Zr replacing Al at the Σ5 (310) symmetric tilt boundary about [001] in the θ phase CuAl2, 1 solute atom per 0.91 nm² by DFT (r2SCAN) (remark: not checked against measurements) → E_seg at the most stable segregation site, relative to a substitutional site in bulk CuAl2 (negative if bound) -0.62 eV